DFT results

formula & symmetry & case & theory & remark & result \\
\hline
Ta(NH3)Cp(CO)2 adsorbed on N-terminated ε-TaN(10-11) & - & - & rev-vdW-DF2 & a bond is so stretched that an adsorbate may be little more than its pieces; a pose with a barely broken bond is lower; some starts fell apart, so it may be short-lived & smallest bond length between Ta of the adsorbate and N of the surface 2.02 angstrom; shortest bond from adsorbate Ta to surface Ta 3.06 angstrom; smallest bond length between C of the adsorbate and Ta of the surface 2.08 angstrom; smallest bond length between O of the adsorbate and Ta of the surface 2.14 angstrom; longest Ta–C bond in the adsorbed species 2.48 angstrom; longest carbon-carbon bond length in the adsorbate 1.43 angstrom \\
(OH + H)/Si(100)-(2×1) (one pair per dimer, all OH on one side of the row) & - & surface O atom (bonded to H and Si, and to B of the adsorbate; donating an H bond to O; 0.1 Å below the adsorbate-free surface's top heavy atom) beside intact adsorbed BF3, adsorbed at a surface density of 0.85 × 10¹⁴ per cm² & HSE06 ΔSCF on r2SCAN+rVV10 geometries & its lab check passed, but had no case like this & BE(O 1s) relative to E$_{vac}$ of the surface prior to adsorption (single-line experimental calibration) 538.23 eV \\
an O vacancy with added F near the interface of SiO2 on Si0.75Ge0.25(001) strained to Si & - & 1.8 Å into the amorphous SiO2 from interface 1 & DFT (r2SCAN) & one site in one model; its depth differs with its charge; not checked against measurements & binding energy of F in the p-type limit (E$_{F}$ at the Si$_{0.75}$Ge$_{0.25}$ VBM, free-atom reference, positive if bound) 4.82 eV \\
RuAl(110) (clean surface) & - & surface Al atom (bonded to 6 Ru and 3 Al, and to Cl of the adsorbate; level with the adsorbate-free surface's top heavy atom; one of 2 alike) beside reacted WCl5 (split into Cl3W (on Al and Ru) and 2 × Cl (on Al and Ru)), adsorbed at a surface density of 1.00 × 10¹⁴ per cm² & r2SCAN ΔSCF on r2SCAN+rVV10 geometries & its lab check passed, but had no case like this; other products may be lower & Al 2p3/2 binding energy shift relative to the substrate peak 0.63 eV; initial-state Al 2p3/2 chemical shift referenced to the substrate signal 0.79 eV; final-state relaxation term in BE(Al 2p3/2) − BE(substrate Al 2p3/2) -0.16 eV \\
am-Ga$_{2}$O$_{3}$ & - & Ga atom (with a share of the trapped electrons; neighbours O at 1.88, 1.98 and 2.04 Å; nearest metal Ga at 2.63 Å; 1.52 Å from the defect) at an O vacancy (charge 0; the missing O was bonded to 3 Ga; nearest metals Ga at 1.5 Å, Ga at 1.6 Å, Ga at 2.5 Å, Ga at 3.3 Å and Ga at 3.3 Å) & r2SCAN ΔSCF & not checked against measurements; a learned potential made the glass & Ga 2p XPS binding energy shift vs. the mean over Ga atoms in the defect-free film -0.41 eV \\
amorphous indium gallium oxide with an atomic In:Ga ratio of 1:1 & - & O atom (bonded to 3 In; 3.11 Å from the defect) at interstitial H (charge -1; as a hydroxyl; nearest metals Ga at 2.6 Å, In at 2.6 Å, In at 2.6 Å, In at 2.7 Å and In at 3.2 Å) & LAK on r2SCAN geometries & such values missed their lab check; a learned potential made the glass; it may ionize in a larger cell; metals trap two of the electrons, and in HSE06 such forms are almost never as stable as charge +1; the sign means little, as η is near 1 & ¹⁷O quadrupolar coupling constant C_Q 3.25 MHz \\
the aqueous cleavage of the Si-Ge bond of SiH2F-GeH3 (a cluster model of SiGe) by HF & - & 3 further explicit waters, etchant at 1 mol/L, associative path & ωB97M-V/SMD//B3LYP-D4 & this method missed its lab check; the change with temperature is unreliable; ωB97M-V's barriers for Ge and SiGe are far above those from measured etch rates & activation free energy at 80 °C (largest rise from the reactants or any earlier minimum) 78.7 kJ mol⁻¹; log10 of the Eyring rate constant per bond (s⁻¹) at 80 °C and 1 M etchant 1.2 \\
RuTi & Pm-3m & slip by [001] on (110) & LDA on r2SCAN geometries & not checked against measurements & γ$_{usf}$ with in-plane atomic positions held fixed and relaxation along the plane normal 2183 mJ/m² \\
NbBr$_{3}$* → NbBr$_{2}$* + Br* on the Si-terminated NbSi$_{2}$(10$\bar{1}$2) surface & - & - & RPBE//rev-vdW-DF2 & the surface itself rearranges & forward barrier E$_{a}$,fwd, referenced to the adsorbed reactant 0.31 eV \\
gaseous CuC9H19N2O in the saturated vapor over solid Cu2(C9H19N2O)2 (C9H19N2O has SMILES CCOC(=NC(C)C)[N-]C(C)C) & - & molecular crystal, space group P21/c, 2 formula units per primitive cell & rev-vdW-DF2 & this method missed its lab check on differences between like compounds; melting and decomposition are ignored; this method overstates metal-organics' vapor pressures, on average over tenfold; a very soft mode may overstate the entropy and pressure; this functional's sublimation energies depend on the pseudopotentials & amount fraction at the temperature at which the equilibrium vapour pressure is 1 Torr 2.7e-22 \\
Si segregated at the fcc Rh Σ5 (210)[001] symmetric tilt GB & - & substitutional at Rh site, 1.24 solute atoms/nm² & DFT (r2SCAN) & - & minimum Si-Rh internuclear distance 2.29 angstrom; Bader-analysis charge state of the silicon solute (negative = electrons gained) 1.02 e; additional expansion perpendicular to the boundary plane vs. the clean boundary -0.05 angstrom \\
A-type La$_{2}$O$_{3}$ & - & substitutional Re impurity at the La site & DFT (r2SCAN) & - & nearest-neighbour Re–O distance, charge state +4 1.88 angstrom; off-centre displacement of the Re atom at charge +4 0.23 angstrom; nearest-neighbour Re–O distance, charge state +3 1.75 angstrom; off-centre displacement of the Re atom at charge +3 0.41 angstrom; nearest-neighbour Re–O distance, charge state +2 1.87 angstrom; off-centre displacement of the Re atom at charge +2 0.43 angstrom \\